Calculated properties

| crystal | symmetry | case | functional | remark | result |
|---|---|---|---|---|---|
| orthorhombic Mo4NiCuAl10 | Pmmm | neutral Mo monovacancy (V_{Mo}) (site 1 of 3), 32-atom supercell | optPBE-vdW | - | D(E) averaged from about 0.4 eV below to about 0.4 eV above EF 0.404 states/eV per atom |
| tetragonal Y2Au3Zn4Al | P-4m2 | substitutional Ni impurity at the Zn site (Ni_{Zn}) (site 3 of 3), 1/16 substitution | r2SCAN meta-GGA | - | D(E) averaged from about 0.4 eV below to about 0.4 eV above EF 0.462 states/eV per atom |
| monoclinic In2Ga3Al2N7 | Cm | substitutional C impurity at the N site (C_{N}) (next to 3 Al and 1 Ga), 1/21 substitution | LC-ωPBE | - | computed E_LUMO − E_HOMO 6.264 eV; net spin magnetisation per cell 1 μ_B; max. atomic spin moment ms 0.504 μ_B |
| orthorhombic FePt3Ni4 (010) surface | Immm | film thickness 9.4 Å | r2SCAN+rVV10 | - | magnetic moment per atom 0.99 Bohr magnetons per atom |
| monoclinic KBiO2 | C2/c | - | HSE06 hybrid DFT | - | computed maximum gap around the Fermi energy 2.721 eV; computed E_LUMO − E_HOMO 2.721 eV |
| B-V2O5 | C2/c | Se substituting for V, 1 in 8 | r2SCAN meta-GGA | - | net spin magnetisation per cell 1 μ_B; max. atomic spin moment ms 0.130 μ_B |
| orthorhombic Nb5Ru6Pd (001) surface | Immm | film thickness 6.4 Å | DFT-LDA | - | work function φ 4.65 eV |
| triclinic Cs2ThH2S4 | P-1 | - | r2SCAN meta-GGA | - | mean atomic volume 29.0 Å^3/atom |
| monoclinic LaPd6Cu6 | C2/m | neutral Pd monovacancy (V_{Pd}) (site 1 of 3), 26-atom supercell | r2SCAN meta-GGA | - | mean outward displacement of first-shell atoms from the defect site -0.021 Å; maximum change in position of a host atom 0.226 Å |
| monoclinic Mg5In | C2/m | substitutional Ca impurity at the Mg site (Ca_{Mg}) (site 3 of 3), 1/45 substitution | r2SCAN meta-GGA | - | substitution energy E_sub -0.06 eV |
| tetragonal TiPtO4 | I41md | substitutional F impurity at the O site (F_{O}) (next to 2 Pt and 1 Ti), 1/24 substitution | HSE06 hybrid DFT | - | computed maximum gap around the Fermi energy 1.887 eV; computed E_LUMO − E_HOMO 0.000 eV |
| orthorhombic Co2Ni2GeSi3 (110) surface | Fmm2 | film thickness 6.6 Å | DFT (PBEsol) | - | surface energy γ 1.39 J/m^2 |
| Mo2W6Cr | Immm | - | DFT (PBEsol) | - | D(E) averaged from about 0.4 eV below to about 0.4 eV above EF 0.569 states/eV per atom; energy relative to the composition-weighted average of Mo8Cr and W8Cr in their I4/mmm forms -4.749 meV atom⁻¹ |
| MnCr2O8 | - | sheet | SCAN+rVV10 | - | max. atomic spin moment ms 2.614 μ_B |
| δ-Pd2Al3 | - | substitutional W impurity at the Al site (W_{Al}) (6-fold site), 1/18 substitution | SevenNet-l3i5 (machine-learned potential) | - | substitution energy E_sub 3.09 eV |
| tetragonal Sn5Ge11 | P-4m2 | neutral Sn monovacancy (V_{Sn}) (site 2 of 3), 32-atom supercell | r2SCAN+D3(BJ)-ATM | - | computed E_LUMO − E_HOMO 0.000 eV |
| orthorhombic BaSe3 (001) surface | Cmcm | film thickness 5.8 Å | HSE06 hybrid DFT | - | E_vac − E_VBM 5.33 eV |
| orthorhombic LaZn2GaGe (100) surface | Imm2 | film thickness 8.5 Å | HSE06 hybrid DFT | doubtful: it includes the strain energy of another functional's geometry | surface energy γ 0.95 J/m^2 |
| orthorhombic W2Pt3Pd | Pmm2 | - | DFT (PBEsol) | without LO-TO splitting | top zone-centre optical mode 212 cm^-1 |
| tetragonal Ti3Ge2 (100) surface | P4/mbm | film thickness 10.1 Å | MS0 | doubtful: it includes the strain energy of another functional's geometry | surface energy γ 2.41 J/m^2 |
| rhombohedral GaAl6P4As3 | R3m | neutral antisite Al on the As sublattice (Al_{As}) (site 1 of 3), 42-atom cell, chemical potentials of the pure elements | SOGGA | doubtful: it includes the strain energy of another functional's geometry | energy of formation 3.68 eV |
| hexagonal Zr5Ge3O | P63/mcm | neutral Zr monovacancy (V_{Zr}) (8-fold site), 36-atom cell, chemical potentials of the pure elements | r2SCAN+D3(BJ)-ATM | - | energy of formation 2.64 eV |
| tetragonal AgCuZnGeTe4 | I-4 | - | PET-OMAD-S (machine-learned potential) | - | bulk modulus 50 GPa |
| monoclinic Zn2CdHgTe2Se2 | C2 | - | SevenNet-0+D3(BJ) (machine-learned potential) | - | GH 11.77 GPa; modulus of elasticity (Hill average) 32.69 GPa; maximum phonon frequency at Γ (simulation cell) 189.7 cm^-1; energy relative to the composition-weighted average of Zn2CdHgSe4 and Zn2CdHgTe4 in their I-42m forms 7.854 meV atom⁻¹; Poisson's ratio from the Hill-averaged bulk and shear moduli 0.389; polycrystalline longitudinal sound velocity 3.219 km/s |
| monoclinic BeZnCd4Te6 | Cm | - | r2SCAN meta-GGA | - | computed band gap Eg 1.61 eV |
| tetragonal Mg2Y2Ag3Au | I4mm | - | r2SCAN meta-GGA | - | density 7.415 g/cm³; mean nearest-neighbour (NN) spacing 2.934 Å; lattice parameter a 4.900 Å; c 13.94 Å; mean bond length at the Au site for 14-fold coordination 3.201 Å; mean bond length at the Ag site for 14-fold coordination 3.210 Å |
| tetragonal SrRhPdP2 | I-4m2 | substitutional In impurity at the Pd site (In_{Pd}), 1/5 substitution | r2SCAN meta-GGA | - | D(E) averaged from about 0.4 eV below to about 0.4 eV above EF 0.502 states/eV per atom |
| Sc8Bi3AsTe4 | R-3m | - | r2SCAN meta-GGA | - | lattice parameter a 8.334 Å; c 20.39 Å |
| SrWGaO5 | C2/c | V substituting for W, 1 in 4 | HSE06 hybrid DFT | doubtful: it includes the strain energy of another functional's geometry | substitution energy E_sub -4.06 eV |
| trigonal La3RhAl3Ge2 | P31m | neutral La monovacancy (V_{La}), 27-atom supercell | MN12-L | - | D(E) averaged from about 0.4 eV below to about 0.4 eV above EF 0.381 states/eV per atom |
| SrPdAg4 | P-6m2 | Zn substituting for Pd, 1 in 6 | DFT (PBEsol) | doubtful | D(E) averaged from about 0.4 eV below to about 0.4 eV above EF 0.349 states/eV per atom |
| LiNbO3-type ZnSnO3 | - | - | DFT (PBEsol) | - | formation energy -1.60 eV atom⁻¹ |